First-principles data

formula & symmetry & method & V/N [Å³/atom] \\
\hline
InGa2AsBi2 & Cm & DFT-r2SCAN & 30.6 \\
tetragonal S1 Se1 Sn5 Te3 & I4mm & CHGNet 0.3.0 (machine-learned potential) & 30.9 \\